The recoil ejection of AlF from the surface of AlN (0001) bearing three F atoms for each four Al atoms of the top layer (kick along the outward normal to the group AlF as a whole, which has 3 Al-N bonds to the surface and whose Al lies 1.67 Å below the highest atom, 1.00 nm² cell at 0 K) was studied in r²SCAN molecular dynamics (remark: not checked against measurements; the threshold for a recoil of one of its atoms alone could be quite different), where its threshold recoil energy Eth equals 13.0 eV and its threshold recoil energy divided by the unrelaxed removal energy equals 1.37. Within r²SCAN+rVV10, SiH(NMe2)3 adsorbed on a free monolayer of WS2 (coverage 0.72 per nm², intact) is found to have a deformation energy of the substrate of 0.00 eV, an adsorbate distortion energy of 0.02 eV, an interaction term of the adsorption energy, with adsorbate and surface in their deformed geometries of -0.60 eV and an E_ads,nl (nonlocal dispersion part of the adsorption energy) of -0.49 eV. the reaction Ni(CH2CHCH2)(Cp)* → Ni(Cp)* + CH2CHCH2* on Si-terminated NiSi2(111) precovered with 5.2 CH2CHCH2 per nm² (1.15 nm² cell) was studied in harmonic transition-state theory on r²SCAN+rVV10//rev-vdW-DF2 (remark: the same calculation in rev-vdW-DF2 missed its lab check on clean surfaces' barriers; the surface itself rearranges; the layer rearranges into a lower form than its reference; the barrier may be too high, as the path starts above the reactants' lowest state; counts from the reactant's rearranged layer; the top may be too high, as its layer is in a higher form than the reactant's; the search may have missed a lower arrangement of the layer; the path may rise further; a lower path may have been missed; only an estimate, as no saddle converged; may be too fast, as any rise to the separated fragments isn't counted), where its log10 of the forward rate constant in s⁻¹ at 200 °C equals -29.3, its log10 of the forward rate constant in s⁻¹ at 300 °C equals -22.2 and its log10 of the forward rate constant in s⁻¹ at 400 °C equals -17.2. The band of the C-H stretch of CH3 bonded to N (one mode per cell) at the reacting site after the step O-H* + Hf(NMe2)4 → O-Hf(NMe2)3* + HNMe2 on 4H-SiC(0001):OH (1 OH per top Si) (1.0 nm² cell) was studied in rev-vdW-DF2 (remark: an idealized termination; the product may have lower forms), where its bond length averaged over the stretching bonds equals 1.095 Å. Within transition-state theory with Eckart tunneling on ωB97M-V//ωB97X-D3(BJ), the gas-phase ligand exchange SiH(CH3)2(N(CH3)2) + SiH4 → SiH2(CH3)(N(CH3)2) + SiH3CH3 (remark: not checked against measurements) is found to have a log10 k at 100 °C (high-pressure limit, k in cm³ molecule⁻¹ s⁻¹) of -51.4, a log10 k at 200 °C (high-pressure limit, k in cm³ molecule⁻¹ s⁻¹) of -43.6, a log10 k at 300 °C (high-pressure limit, k in cm³ molecule⁻¹ s⁻¹) of -38.5 and a log10 k at 400 °C (high-pressure limit, k in cm³ molecule⁻¹ s⁻¹) of -34.9. Within r²SCAN, a Zn atom (bonded to 4 O; 3.55 Å from the defect) at an O vacancy (charge 0; the missing O was bonded to 1 Ga and 2 Zn; nearest metals Zn at 1.6 Å, Zn at 1.6 Å, Ga at 1.6 Å, Zn at 3.3 Å and Zn at 3.4 Å) in amorphous Ga-Zn oxide (Ga:Zn = 1:2) (remark: not checked against measurements; a learned potential made the glass; with the core hole its sign may differ) is found to have an initial-state ΔBE(Zn 1s) vs. the Zn mean in the defect-free film of -0.15 eV and a Zn 1s BE shift (initial state only, same atom, defective minus pristine) of -0.61 eV. Within r²SCAN molecular dynamics, the recoil ejection of F from the surface of tungsten (110) (clean starting surface, added fluorine coverage 28.3 nm⁻²) (kick along the outward normal to the F atom, which has 1 F-W bond to the surface and is outermost, 0.85 nm² cell at 0 K) (remark: this method missed its lab check on differences between elements' cohesive energies) is found to have a threshold recoil energy Eth of 6.60 eV and a threshold recoil energy divided by the unrelaxed removal energy of 1.03. Within r²SCAN, vacancy-mediated chromium diffusion in ZrC (Fm-3m) (on Zr's site, paired with a vacancy of Zr, rich limits set by the pure elements or spontaneous vacancies, ignoring other compounds) (remark: this method missed its lab check; a lower path may be missing; diffusion in real samples may be far faster) is found to have a diffusion activation energy at the equilibrium vacancy concentration under Zr-rich conditions of 10.97 eV and a diffusion activation energy at the equilibrium vacancy concentration under C-rich conditions of 9.83 eV. Within PBEsol ΔSCF on r²SCAN geometries, the C(O)–Hf(Al) center in α-Al2O3 (R-3c) (charge +1, atom: Hf with 5 O at 1.97 to 2.20 Å and 1 C at 2.17 Å, part of the defect) (remark: such values missed their lab check, which had only other elements; the frozen core may make Hf's shifts 10 to 20% too large) is found to have a Hf 4f core-level shift with respect to Hf_Al in the +1 charge state of -0.85 eV. solid Mg(C8H20N2)(hfac)2 (C8H20N2 has SMILES CCN(CC)CCN(C)C) (molecular crystal, space group P21/c, 4 formula units per primitive cell, an ordered model of a disordered crystal) was studied in rev-vdW-DF2 (remark: this method missed its lab check on differences between like compounds; melting and decomposition are ignored; this method overstates metal-organics' vapor pressures, on average over tenfold; this functional's sublimation energies depend on the pseudopotentials), where its common logarithm of the equilibrium vapor pressure in Pa at 25 °C equals -2.0, its common logarithm of the equilibrium vapor pressure in Pa at 50 °C equals -0.4, its common logarithm of the equilibrium vapor pressure in Pa at 100 °C equals 2.1, its common logarithm of the equilibrium vapor pressure in Pa at 150 °C equals 4.0 and its temperature for a sublimation pressure of 1 Torr equals 374 K. Within r²SCAN, a freestanding 0.64-nm-diameter nanowire oriented along the [001] direction of Cu3Al (Pmmn) (with the a axis shorter than b, 12 atoms per repeat, as Al3Cu9) (remark: partly reconstructed from the ideal cut; another spin state competes) is found to have an electronic density of states at the Fermi energy, N(EF) of 0.541 states/(eV atom). An O atom (bonded to 2 In and 1 Zn; 3.15 Å from the defect) at an O vacancy holding one H (charge -1; as H on metal; the missing O was bonded to 2 In and 2 Zn; nearest metals Zn at 1.7 Å, In at 1.9 Å, Zn at 2.2 Å, In at 2.4 Å and Zn at 3.3 Å) in a-In–Ga–Zn–O with cation ratio In:Ga:Zn = 3:1:1 was studied in r²SCAN (remark: such values missed their lab check; a learned potential made the glass; it may ionize in a larger cell; metals trap two of the electrons, and in HSE06 such forms are almost never as stable as charge +1), where its C_Q(¹⁷O) equals 4.61 MHz and its EFG asymmetry parameter η equals 0.28. Sc diffusing along the Σ11 (113)[1-10] STGB of fcc Rh was studied in GGA-PBEsol (remark: the same calculation in r2SCAN missed its lab check), where its segregation energy referenced to the solute's lowest-energy site in bulk Rh (negative values favor segregation) equals -0.27 eV. W_Sc at the CSL interface between Al3Sc(111) and bilayer graphene (substituting on the most compressed Sc site, one solute atom per 0.87 nm², matched at 3:16 surface cells, rotated by 30°, graphene strained by 1.8% and 1.8%) was studied in r²SCAN+rVV10 (remark: not checked against measurements; an idealized interface, with no sites tried inside the graphene), where its impurity segregation energy with respect to a substitutional lattice site in bulk Al3Sc (negative if bound) equals -0.71 eV. Within binary-encounter-Bethe (BEB) theory on G0W0 levels//ωB97X-D3(BJ), gaseous iPrNH2 (name: isopropylamine) (remark: not checked against measurements) is found to have an ionization rate constant Kiz for Maxwellian electrons at Te = 2 eV of 2.2e-16 m³/s, an ionization rate constant Kiz for Maxwellian electrons at Te = 3 eV of 1.9e-15 m³/s, an ionization rate constant Kiz for Maxwellian electrons at Te = 5 eV of 1.4e-14 m³/s and an ionization rate constant Kiz for Maxwellian electrons at Te = 10 eV of 7.7e-14 m³/s. Within r²SCAN-D4//ωB97X-D3(BJ), the reactant complex of the gas-phase protolysis Sc(Me-amd)Cp2 + HCl → ScCp2Cl + HMe-amd (singlet; HMe-amd: N,N'-dimethylacetamidine, Me-amd: N,N'-dimethylacetamidinate) (remark: not checked against measurements) is found to have a H_rel (298 K, separated reactants as zero) of -40.5 kJ/mol. Within r²SCAN+rVV10//rev-vdW-DF2, the reaction MoCp2Cl2(g) + 5/4 NH3(g) → Mo(s) + 7/4 CpH(g) + 5/4 HCN(g) + 2 HCl(g) (remark: this method missed its lab check, putting depositions too far uphill) is found to have an electronic energy of reaction of 4.16 eV, a Gibbs free energy change at 200 °C for gaseous reactants and products each at 1 bar of 1.62 eV, a Gibbs free energy change at 300 °C for gaseous reactants and products each at 1 bar of 1.18 eV and a Gibbs free energy change at 400 °C for gaseous reactants and products each at 1 bar of 0.74 eV. Within HSE, an In(As) center in CuAu-I ordered In0.5Ga0.5As (P-4m2) (an ordered alloy, in its lowest form at each charge) (remark: the spin is unsure; not checked against measurements) is found to have a defect level E(+2/+1) − Ev, hydrostatic strain with ΔV/V₀ = -1.5% of 0.029 eV, a defect level E(+2/+1) − Ev, hydrostatic strain with ΔV/V₀ = +1.5% of 0.096 eV, a (+2/+1) charge transition level above the VBM at +2% biaxial strain in the (001) plane of 0.176 eV and a CTL (+2/+1) from the valence band edge at +1% strain, uniaxial loading along [100] of the tetragonal unit cell, most favourable orientation of 0.066 eV. An O atom (neighbours Ga at 1.90 Å (which has 5 O), Ga at 2.04 Å (5 O), In at 2.12 Å (6 O), In at 2.30 Å (6 O)) in a-InGaZnO4 model prepared by cooling at 270 K/ps (defect-free, quenched sample 7, 1 eV broadening, energy scale calibrated to ZnO's measured peak) was studied in r²SCAN with a full core hole (remark: not checked against measurements; a learned potential made the glass), where its X-ray absorption cross-section σ at O K-edge peak 1 of 2 equals 1.12 Mb and its X-ray absorption cross-section σ at the 2nd of 2 O K-edge peaks equals 0.79 Mb. An H atom (neighbours Ga at 1.54 Å (which has 3 O); nearest O at 2.61 and 2.86 Å) at an O vacancy holding one H (charge -1; as H on metal; the missing O was bonded to 3 Ga; nearest metals Ga at 1.8 Å, Ga at 1.8 Å, Ga at 1.9 Å, Zn at 3.6 Å and Ga at 3.6 Å) in Ga-Zn-O in the amorphous phase (Ga:Zn at. ratio 5:1) was studied in r²SCAN (remark: such values missed their lab check, which had only other elements; a learned potential made the glass; metals trap two of the electrons), where its ²H quadrupole coupling constant C_Q equals 0.079 MHz and its EFG asymmetry parameter η equals 0.08. The Sn(Si)–V(Si) center in α-quartz SiO2 (net spin 0 μB at charge -2 and 1 μB at charge -3) was studied in HSE (remark: the same atoms are lower as another defect; a lower electronic state was found; it has rearranged away from the named sites; one charge is never the lowest (negative U); an unsure charge correction; such energies were too low in their lab check), where its E_opt (vertical), electron photoionization to the conduction band from charge -3 equals 6.02 eV and its vertical photoluminescence energy for hole capture at charge -3 equals 1.80 eV. Within transition-state theory with Eckart tunneling on PW6B95-D3(BJ)//ωB97X-D3(BJ), the gas-phase addition Mo((CH3)3CN)2Cl2 + HI → Mo((CH3)3CNH)((CH3)3CN)Cl2I (remark: not checked against measurements; may be far slower at low pressure) is found to have a log10 k at 100 °C (high-pressure limit, k in cm³ molecule⁻¹ s⁻¹) of -14.8, a log10 k at 200 °C (high-pressure limit, k in cm³ molecule⁻¹ s⁻¹) of -14.6, a log10 k at 300 °C (high-pressure limit, k in cm³ molecule⁻¹ s⁻¹) of -14.4 and a log10 k at 400 °C (high-pressure limit, k in cm³ molecule⁻¹ s⁻¹) of -14.3. Within r²SCAN+rVV10, a surface O atom (bonded to H and Zr, and to Si of the adsorbate; 0.9 Å above the adsorbate-free surface's top heavy atom) beside intact adsorbed SiCl4 on hydroxylated m-ZrO2(-111) slab with 4.5 bridge-bonded OH per nm² of surface (coverage 0.75 per nm²) (remark: partly dissociated, with a bond stretched by over 18%; a bond of the surface opens) is found to have a d(O–H) of 0.96 Å, a d(O–Zr) of 2.21 Å and an O(surface)-Si(adsorbate) bond distance of 1.75 Å. Within LAK ΔSCF on r²SCAN geometries, a Zn atom (with a share of the trapped electrons; neighbours O at 1.96, 2.00 and 2.17 Å; nearest metal Zn at 2.57 Å; 1.63 Å from the defect) at an O vacancy (charge 0; the missing O was bonded to 4 Zn; nearest metals Zn at 1.6 Å, Zn at 1.8 Å, Zn at 1.9 Å, Zn at 2.6 Å and Ga at 3.5 Å) in a-In–Ga–Zn–O with cation ratio In:Ga:Zn = 1:3:6 (remark: not checked against measurements; a learned potential made the glass) is found to have a Zn 2p core-level binding energy shift relative to the Zn average in the defect-free film of -0.07 eV.